Calculated properties

| Compound | System | Method | Remark | Result |
|---|---|---|---|---|
| amorphous GaZnO_x (Ga/Zn = 1/5) | O atom (neighbours Zn at 1.89 Å (which has 4 O), Ga at 1.90 Å (5 O), Zn at 1.94 Å (4 O); 3.5 Å from the defect) at an O vacancy (charge 0; the missing O was bonded to 1 Ga and 3 Zn; nearest metals Zn at 1.6 Å, Ga at 1.6 Å, Zn at 2.4 Å, Zn at 2.4 Å and Ga at 3.2 Å), broadened by 1 eV, energy scale aligned to the experimental peak of ZnO | LAK with a full core hole on r²SCAN geometries | such values missed their lab check; a learned potential made the glass | leading-edge position of the O K-edge XAS at σ_abs = 0.25 Mb 531.63 eV; center of mass of the O K-edge XAS spectrum between 528 and 548 eV 538.80 eV; O K-edge XANES peak energy (peak 1 of 4) 534.6 eV; position of the 2nd of 4 oxygen K-edge absorption peaks 538.3 eV; O K-edge photoabsorption peak location (no. 3 of 4) 542.6 eV; energy of the 4th of 4 peaks in the oxygen K-edge X-ray absorption spectrum 546.2 eV |
| pristine tetragonal W2N (001), isostructural with β-Mo2N | ordered monolayer of the amine C8H19N (R-NH2 → RNH2*, R = octyl), grafting density 5.46 molecules/nm², 1 per simulation cell | rev-vdW-DF2 | not checked against measurements | WF of the uncoated surface 4.23 eV |
| reaction of WOCl4 with Si2Cl6 to form WO(SiCl3)Cl3 and SiCl4 in the gas phase | - | transition-state theory with Eckart tunneling on ωB97M-V//ωB97X-D3(BJ) | not checked against measurements | log10 of the per-collision reaction probability at 100 °C in the high-pressure limit -34.1; log10 of the per-collision reaction probability at 200 °C in the high-pressure limit -28.2; log10 of the per-collision reaction probability at 300 °C in the high-pressure limit -24.4; log10 of the per-collision reaction probability at 400 °C in the high-pressure limit -21.7 |
| amorphous GaZnO_x (Ga/Zn = 1/1) | O atom (bonded to 1 Ga and 2 Zn; to 1 Ga and 3 Zn without the defect; 3.38 Å from the defect) at an O vacancy holding two H (charge +2; as one H on metal and a hydroxyl; the missing O was bonded to 2 Ga and 1 Zn; nearest metals Ga at 1.7 Å, Ga at 1.9 Å, Zn at 2.3 Å, Zn at 2.7 Å and Ga at 3.4 Å) | HSE06 on r²SCAN geometries | such values missed their lab check; a learned potential made the glass | C_Q(¹⁷O) 4.86 MHz |
| gaseous SiFCl | name: chlorofluorosilylene | binary-encounter-Bethe (BEB) theory on G0W0 levels//ωB97X-D3(BJ) | not checked against measurements | total electron-impact ionization cross section at 12 eV 0.197 Å²; total electron-impact ionization cross section at 15 eV 1.01 Å²; total electron-impact ionization cross section at 20 eV 2.66 Å²; total electron-impact ionization cross section at 30 eV 5.05 Å²; total electron-impact ionization cross section at 50 eV 6.98 Å²; total electron-impact ionization cross section at 70 eV 7.40 Å² |
| gas-phase dissociation BMe2(NC4H8) → BMe2 + NC4H8 | ligand: pyrrolidino | B2GP-PLYP-D3(BJ)//ωB97X-D3(BJ) | not checked against measurements | dissociation energy at 0 K 5.28 eV |
| monoclinic ZrO2 | complex formed by an aluminum-on-zirconium substitution and an aluminum-on-zirconium substitution, in the q = -2 charge state | r2SCAN meta-GGA | - | atoms-in-molecules (AIM) charge of one oxygen atom 4.5 Å from the defect's center -1.31 e |
| pristine Al(111) | O atom (bonded to C and Si; O-C 1.47 Å, O-Si 1.66 Å) of intact adsorbed Si(OEt)4, θ = 0.91 nm⁻² | r²SCAN on r²SCAN+rVV10 geometries | - | Bader effective charge of oxygen in the ground state -1.44 e |